First-principles data

Ca2ZnF6 (P-3m1) by PBEsol => Voigt–Reuss–Hill shear modulus 34.53 GPa, Young's modulus (Voigt–Reuss–Hill average) 92.50 GPa, elastic stiffness coefficient c11 125.8 GPa, elastic stiffness coefficient c12 68.67 GPa, elastic stiffness coefficient c13 81.57 GPa
Sr2AuAl (R3m) by PBEsol => electron-phonon resistivity at 300 K 38.8 micro-ohm cm